With LDA, we obtain for the orthorhombic CeRhAs (010) surface (Pnma, orthorhombic) (4.3 Å thin film) a surface energy of 1.45 J/m².
With r²SCAN, we obtain for rhombohedral Fe$_2$O$_3$ (R$\bar{3}$c, rhombohedral) a density of states within about 0.2 eV of the Fermi level of 0.911 states/eV per atom, a spin polarisation near the Fermi level of -33.53 % and a largest spin moment on one atom of 3.047 μB. In the lab, Fe2O3 (α, R-3c) shows an ordered moment of 4.9 μB (for Fe).
Calculations on the dhcp Al (0001) surface (P6$_3$/mmc, hexagonal) (16.6 Å thin film) with PBEsol yield a surface energy of 0.96 J/m². As measured, Al (fcc, Fm-3m) has a mean surface energy of 1.14 J/m².
With BLYP+SOC, we obtain for the body-centered cubic W (110) surface (6.7 Å thin film) a work function of 4.49 eV. In the lab, the (110) surface of W (Im-3m) shows a work function of 5.1 eV (single crystal, (110) face, photoemission).
With PBE, we obtain for the (100) surface of Cd2ZnTe3 (I-4m2) (9.1 Å film) an electron affinity of 3.82 eV.
Calculations on a sheet of TiSSe (P3m1) (3 layers) with optB88-vdW yield a density of states within about 0.2 eV of the Fermi level of 0.228 states/eV per atom.
With HSE06, we obtain for a free-standing 2D crystal of monoclinic ordered In$_{0.75}$Ga$_{0.25}$Se (Pm, monoclinic) (number of layers: 1) a computed band gap of 2.45 eV.
Calculations on rhombohedral ordered GaP$_{0.25}$As$_{0.5}$Sb$_{0.25}$ (R3m, rhombohedral) with PBE yield a computed gap between filled and empty levels of 0.000 eV.
Calculations on the (010) surface of Li2VMoO4 (C2/m) (4.1 Å film) with PBEsol (remark: doubtful) yield a largest spin moment on one atom of 0.387 μB.
Calculations on the Mg$_{Ga}$ defect in triclinic ordered Ga$_{0.25}$Al$_{0.75}$As (P1, triclinic) (substituted fraction x = 1/4) with PBE+D3(BJ) yield a computed widest gap near the Fermi level of 1.491 eV and a computed gap between filled and empty levels of 0.000 eV. When undoped Ga0.25Al0.75As (alloy, F-43m) is measured, the band gap is 2.0 eV (300 K, indirect, Schottky barrier photoresponse).
Calculations on the (100) surface of CdZn2S3 (I-4m2) (3.9 Å film) with PBEsol+D3(BJ) (remark: doubtful: it includes the strain energy of another functional's geometry) yield a surface energy of 0.69 J/m².
Calculations on the (100) surface of CuInF4 (C2/m) (13.7 Å film) with PBEsol yield a mean distance to the nearest neighbour of 2.022 Å, a distance between the film's outermost nuclei of 12.83 Å and a shortest distance between two atoms of 1.852 Å.
Calculations on the rhombohedral ordered Ga$_{0.5}$Al$_{0.5}$Sb (11$\bar{2}$0) surface (R3m, rhombohedral) (4.4 Å thin film) with PBE+D3(BJ) (remark: doubtful: it includes the strain energy of another functional's geometry) yield a surface energy of 0.59 J/m².
Calculations on tetragonal YTh (P4/mmm, tetragonal) with r²SCAN yield a density of 8.214 g/cm³, a mean distance to the nearest neighbour of 3.575 Å, a mean distance from Th to its 12 nearest neighbours of 3.580 Å and a mean distance from Y to its 12 nearest neighbours of 3.580 Å.
Calculations on the orthorhombic BiSbO$_4$ (010) surface (Cmmm, orthorhombic) (11.2 Å thin film) with PBE yield an electron affinity of 5.16 eV.
Calculations on the cubic SrMg (110) surface (Pm$\bar{3}$m, cubic) (8.9 Å thin film) with PBE yield a density of states within about 0.2 eV of the Fermi level of 1.187 states/eV per atom.
With PBEsol, we obtain for the tetragonal HfZr$_2$N$_3$ (001) surface (I4/mmm, tetragonal) (13.6 Å thin film) a computed band gap of 0.00 eV.
With PBEsol, we obtain for the Si$_{Al}$ defect in trigonal InGaAlAs$_3$ (P3m1, trigonal) (11.1% Si doping) a lattice constant a of 4.119 Å, a lattice constant c of 10.06 Å, a mean distance from the doped site to its 4 nearest neighbours of 2.445 Å and a change in volume per atom of 0.353 %.
With r²SCAN, we obtain for the Li$_{i}^{×}$ defect in trigonal SnPtSSe$_3$ (P3m1, trigonal) (relative to the pure elements, supercell of 24 atoms) (remark: doubtful: it includes the strain energy of another functional's geometry) a defect formation energy of -1.22 eV.
Calculations on the trigonal ordered Sc$_{0.5}$Ga$_{0.5}$N (11$\bar{2}$0) surface (P3m1, trigonal) (8.5 Å thin film) with PBE yield a surface energy of 1.30 J/m².
With PW91, we obtain for ScInAl2O6 (R3) an energy of mixing from ScAlO3 and InAlO3 in the R3c structure of 4.495 meV/atom.
With PBE, we obtain for the trigonal ordered Mg$_{0.25}$Zn$_{0.75}$S$_{0.5}$Te$_{0.5}$ (11$\bar{2}$0) surface (P3m1, trigonal) (4.2 Å thin film) an electron affinity of 3.01 eV.
With rSCAN, we obtain for spinel-type Fe$_2$AlO$_4$ (remark: doubtful: it includes the strain energy of another functional's geometry) an energy of formation of -2.20 eV per atom.
With PBEsol, we obtain for the Mo$_{V}^{×}$ defect in trigonal VMoN$_2$ (P$\bar{3}$m1, trigonal) (relative to the pure elements, supercell of 36 atoms) a defect formation energy of 1.53 eV.